{"compound": "rhombohedral SrIrZnGa", "space_group": "R3m", "method": "DFT-r2SCAN", "average DOS within approximately ±0.4 eV of the Fermi level [states/eV per atom]": 0.456}